Calculated properties

1. Ni (space group Fm-3m), step along [010] on the (100) surface, unreconstructed, one layer high, from the vicinal (401) surface with terraces 6.9 Å wide: RPBE on rescaled PBEsol geometries (remark: the same calculation in r2SCAN+rVV10 missed its lab check) step energy per repeat unit along the edge 314 meV, E$_{step}$ per unit length 88.4 meV/Å